{"formula": "In3GaSe3S", "sg": "Pm", "xc": "r²SCAN+D3(BJ)", "a-axis lattice constant [Å]": 6.780, "b-axis length [Å]": 3.913, "c lattice constant [Å]": 8.562, "density [g cm⁻³]": 5.176, "nearest-neighbor distance averaged over all atoms [Å]": 2.521, "β angle of the conventional unit cell [°]": 105.2}